Simulation summary

Formula & Method & Remark & Total energy with respect to the R-3c structure [meV atom⁻¹] \\
\hline
ilmenite-type NbLiO3 & PBEsol & doubtful: it includes the strain energy of another functional's geometry & -12.92 \\